{"formula": "Os2BeB2", "sg": "Immm", "xc": "r²SCAN", "ρ_calc [g/cm^3]": 14.49, "E_compound − E_competing phases [meV per atom]": 236, "E_coh [eV/atom]": 6.54, "total DOS at the Fermi energy [per eV per atom]": 0.45}
{"formula": "K3Fe4Cl12", "sg": "P1", "xc": "r2SCAN+U+rVV10", "ρ_calc [g/cm^3]": 2.83, "E_compound − E_competing phases [meV per atom]": 48}